Calculations on SrPt4Sb6 (No. 15) with PET-OMat-S (machine-learned potential) yield a mean atomic volume of 25 Å^3/atom. Calculations on SrPdAs (No. 194) with MACE-MPA-0 (machine-learned potential) yield a mean atomic volume of 24 Å^3/atom. With BEEF-vdW, we obtain for substitutional zinc on the nickel site (ZnNi) (site 4 of 4) in Pd3Ni7 (No. 187) (doped with 3.57% zinc) a density of states N(E) averaged over approximately E_F ± 0.4 eV of 1.536 states/eV per atom, a spin polarization P close to the Fermi level of -59.89 %, a M_tot per cell of 19.75 μ_B and a maximum site-projected spin moment of 0.743 μ_B. Calculations on pyrite-type RuO2 with r²SCAN+SOC yield a density of states N(E) averaged over approximately E_F ± 0.4 eV of 0.512 states/eV per atom. Calculations on V3Mo(100) (No. 71) (slab thickness = 9.0 Å) with MACE-MPA-0 (machine-learned potential) yield a surface formation energy of 3.0 J/m². With SevenNet-l3i5 (machine-learned potential), we obtain for Y3AuAl3Si2 (No. 189) a stiffness matrix element C44 of 41.38 GPa, a Poisson's ratio (Voigt–Reuss–Hill average) of 0.346, an isotropic aggregate V_P of 4.723 km/s, a S-wave velocity of the polycrystalline material of 2.290 km/s and a Debye temperature derived from elastic moduli of 282.7 K. Calculations on a neutral indium vacancy defect (VIn) in Ba2Pd3In (No. 166) (24-atom simulation cell, with respect to the elemental phases) with vdW-DF3-opt1 yield a formation energy of 1.4 eV. With MACE-MPA-0 (machine-learned potential), we obtain for Ag4Al(110) (No. 87) (slab thickness = 9.0 Å) a surface formation energy of 0.9 J/m².